First-principles data

formula, space group, case, functional, result
BBaF10P, P-62m, +0.5% biaxial strain in the (0001) plane, PBE, strain component in the direction normal to (0001) -0.610 %
N2ScY, P4/mmm, -, PBE, bulk modulus K 174 GPa
O3RuTi, R3c, -, LDA, harmonic average of the effective mass of holes over crystal directions 0.883 m_e
Al5Co4NbTi2, Pm, -2.25% biaxial strain in the (100) plane, PBEsol, lattice constant a 5.469 Å; unit cell dimension b 3.593 Å; length of lattice vector c 8.349 Å; ρ 5.922 g/cm3; mean nearest-neighbour distance 2.504 Å; shortest center-to-vertex distance in the Nb coordination polyhedron 2.558 Å